Calculated properties

Within ωB97M-V//ωB97X-D3(BJ), gaseous GeHCl (name: chlorogermylene) is found to have a Ge 4p share of the orbital emptied by vertical ionization of 36 %, a Cl 3p share of the orbital emptied by vertical ionization of 23 %, a H 1s share of the orbital emptied by vertical ionization of 20 %, a Ge 4s share of the orbital emptied by vertical ionization of 18 % and a root-mean-square radius of the orbital emptied by vertical ionization of 1.8 Å. Within ωB97M-V//ωB97X-D3(BJ), gaseous GeMe(NH2) (name: amido(methyl)germanium) is found to have a Ge 4p share of the orbital emptied by vertical ionization of 42 %, a Ge 4s share of the orbital emptied by vertical ionization of 23 %, a C 2p share of the orbital emptied by vertical ionization of 21 %, a H 1s share of the orbital emptied by vertical ionization of 6 % and a root-mean-square radius of the orbital emptied by vertical ionization of 1.8 Å. Within ωB97M-V//ωB97X-D3(BJ), gaseous GeHEt2 (name: diethylhydridogermanium) is found to have a Ge 4p share of the orbital emptied by vertical ionization of 70 %, a C 2p share of the orbital emptied by vertical ionization of 10 %, a Ge 4s share of the orbital emptied by vertical ionization of 9 %, a H 1s share of the orbital emptied by vertical ionization of 7 % and a root-mean-square radius of the orbital emptied by vertical ionization of 1.8 Å. gaseous GeEt (name: ethylgermanium) was studied in ωB97M-V//ωB97X-D3(BJ), where its Ge 4p share of the orbital emptied by vertical ionization equals 94 % and its root-mean-square radius of the orbital emptied by vertical ionization equals 1.7 Å.